First-principles data

When Mn on Ga's site next to Sc on Ga's site in wurtzite GaN [P63mc] (charge -1, spin 5/2, about Cs symmetry) is calculated with DD-PBE0 on HSE06 geometries, the net spin on all the Ga atoms is 0.12 electrons, the net spin on all the Mn atoms is 4.51 electrons, the net spin on all the N atoms is 0.35 electrons and the net spin on all the Sc atoms is 0.02 electrons.